Calculated properties

With HISS, we obtain for N on Si's site near the interface of pseudomorphic Si0.75Ge0.25 on Si(001) (0.3 Å on the Si side of interface 1, site bonded to 4 Si atoms) (remark: one site in one model; the same calculation in HSE06 missed its lab check) a defect transition level (+1/0) above E_V of Si0.75Ge0.25 of 0.15 eV and a defect transition level (0/-1) above E_V of Si0.75Ge0.25 of 0.91 eV.